Calculated properties

An F atom (bonded to Mo, and to Hf of the surface) of intact adsorbed MoF6 on fluorinated m-HfO2(-111) at a coverage of 18.3 F atoms nm⁻² (adsorption density 0.76 nm⁻²) was studied in PBEsol ΔSCF on r2SCAN+rVV10 geometries (remark: not checked against measurements; the surface is metastable, as it has a lower form; a bond of the surface opens), where its F 1s binding energy shift relative to F bonded to Mo in gas-phase MoF6 equals -0.07 eV.